{"compound": "PbSe(100) grown on GeAsSe(001)", "method": "r2SCAN+rVV10 with HSE06 band edges", "conduction band offset ΔEc (positive if lower in GeAsSe) [eV]": -0.80}
{"compound": "tetragonal Ir₅Mg₂Si₂Sn", "space_group": "P4/mbm", "method": "DFT (r2SCAN)", "VLT (10 nm film) [%]": 28}
{"compound": "VCrB3", "space_group": "Cmcm", "method": "r2SCAN + SOC", "orbital magnetic moment of chromium with spins along [0 −0.04 1] [μB]": -0.012, "orbital moment per Cr atom (M ∥ a) [μB]": -0.007}
{"compound": "rhombohedral Ir₂Ta₃Ti₃", "space_group": "R32", "method": "DFT (r2SCAN)", "electric field gradient (EFG) Vzz at iridium nuclei [×10²¹ V/m²]": -0.86, "EFG asymmetry parameter η at the Ir site": 0.00, "magnitude of CQ(Ir) [MHz]": 17.0, "highest-frequency Ir NQR line [MHz]": 8.48}
{"compound": "cubic AgF₆Sb", "space_group": "Ia3̄", "system": "germanium incorporated on the antimony sublattice (GeSb), at the allowed chemical potentials that minimize its formation energy", "method": "r2SCAN with HSE06 band edges", "remark": "further charges may be stable", "formation energy E_f of the defect with charge 0 for a Fermi level at the top of the valence band [eV]": 0.05}
{"compound": "trigonal AlMnV", "space_group": "P3m1", "method": "r2SCAN + SOC", "magnetocrystalline anisotropy energy per unit volume [MJ/m³]": -0.19, "magnetocrystalline energy [meV per magnetic atom]": -0.024}
{"compound": "orthorhombic O₁₀Ru₃Sr₄", "space_group": "Cmce", "method": "DFT (r2SCAN)", "magnon stiffness [meV Å²]": 208, "exchange stiffness coefficient [pJ/m]": 2.3}
{"compound": "tetragonal Ba₂Pt", "space_group": "P4₂/mnm", "method": "DFT (r2SCAN)", "electric field gradient (EFG) Vzz at platinum nuclei [×10²¹ V/m²]": 6.08, "EFG asymmetry parameter η at the Pt site": 0.78}
{"compound": "Fe3Pt2", "space_group": "I4/mmm", "method": "DFT (r2SCAN)", "electric field gradient (EFG) Vzz at platinum nuclei [×10²¹ V/m²]": 7.09, "EFG asymmetry parameter η at the Pt site": 0.00}
{"compound": "trigonal F₆NaOsTl", "space_group": "P312", "system": "189Os Mössbauer spectrum", "method": "DFT (r2SCAN)", "quadrupole coupling eQV_zz at the Os site [mm/s]": 27.56, "electric field gradient (EFG) Vzz at osmium nuclei [×10²¹ V/m²]": 38.7, "EFG asymmetry parameter η at the Os site": 0.18}
{"compound": "Mg2VPt9", "space_group": "P4/mmm", "method": "r2SCAN + SOC", "magnetocrystalline anisotropy energy per unit volume [MJ/m³]": -0.33, "magnetocrystalline energy [meV per magnetic atom]": -0.37}
{"compound": "anatase O₂Ti", "system": "silicon interstitial (Siᵢ)", "method": "r2SCAN with HSE06 band edges", "remark": "further charges may be stable", "(+/0) thermodynamic transition level above the valence band edge [eV]": 3.63, "(+/0) thermodynamic transition level below the conduction band edge [eV]": 0.00}
{"compound": "Ba2ScSbO6", "space_group": "Fm-3m", "system": "Mg on Sc's site, in the growth that favours it most", "method": "r2SCAN with HSE06 band edges", "remark": "further charges may be stable", "formation energy E_f of the defect with charge 0 for a Fermi level at the top of the valence band [eV]": 0.80}
{"compound": "orthorhombic Ga₅IrLaPt", "space_group": "Imm2", "system": "193Ir Mössbauer spectrum", "method": "DFT (r2SCAN)", "ΔEQ(Ir) [mm/s]": 0.60, "electric field gradient (EFG) Vzz at iridium nuclei [×10²¹ V/m²]": 3.41, "EFG asymmetry parameter η at the Ir site": 0.94}
{"compound": "tetragonal Al₂Co₂FeIr₂Ti", "space_group": "P4̄m2", "method": "r2SCAN + SOC", "orbital moment per Co atom (M ∥ a) [μB]": 0.021, "orbital moment per Ir atom (M ∥ a) [μB]": 0.018}
{"compound": "cubic Mg₆MnS₈", "space_group": "Fm3̄m", "method": "r2SCAN + SOC", "magnetocrystalline anisotropy energy per unit volume [MJ/m³]": -0.0027, "magnetocrystalline energy [meV per magnetic atom]": -0.0047}
{"compound": "triclinic Ag₂CoF₉K₃", "space_group": "P1̄", "method": "r2SCAN+U", "total magnetic moment per atom [Bohr magnetons per atom]": 0.00}
{"compound": "wurtzite OZn", "space_group": "P6₃mc", "system": "gallium incorporated on the zinc sublattice (GaZn)", "experiment": "OZn (P63mc): defect level below the conduction band 54.6 meV (for Ga, donor, photoluminescence)", "method": "hybrid DFT (HSE06)", "remark": "further charges may be stable", "(+/0) thermodynamic transition level above the valence band edge [eV]": 2.49}
{"compound": "orthorhombic CaCo₂In₅", "space_group": "Immm", "method": "DFT (r2SCAN)", "mean Bader charge on calcium atoms [e]": 1.43, "mean Bader charge on cobalt atoms [e]": -0.46, "mean Bader charge on indium atoms [e]": -0.10}
{"compound": "tetragonal Ba₂NSnSr", "space_group": "P4/mmm", "method": "r2SCAN + SOC", "orbital moment μL of Sn for spins parallel to the c axis [μB]": 0.017, "orbital moment μL of N for spins parallel to the c axis [μB]": -0.016, "orbital moment per Ba atom (M ∥ a) [μB]": -0.003, "orbital moment per Sn atom (M ∥ a) [μB]": 0.048}
{"compound": "monoclinic IrLa₂Ni", "space_group": "P2₁/m", "method": "DFT (r2SCAN)", "electric field gradient (EFG) Vzz at iridium nuclei [×10²¹ V/m²]": 15.9, "EFG asymmetry parameter η at the Ir site": 0.74}
{"compound": "tetragonal BBaIr₂P", "space_group": "I4mm", "method": "DFT (r2SCAN)", "magnitude of CQ(Ir) [MHz]": 299, "highest-frequency Ir NQR line [MHz]": 165}
{"compound": "glassy Te₅₅Ge₃₂As₁₃", "method": "r2SCAN with HSE06's shift", "remark": "a learned potential made the glass; this method failed a lab check: Tauc gap, between like materials", "calculated optical band gap Eg from the Tauc plot [eV]": 0.554}
{"compound": "CdGeAs₂(101) grown on AgInS₂(101), coincidence cell 2", "method": "r2SCAN+rVV10", "remark": "this method missed its lab check", "valence band offset ΔEv (positive if lower in AgInS₂) [eV]": 0.22, "conduction band offset ΔEc (positive if lower in AgInS₂) [eV]": -0.45}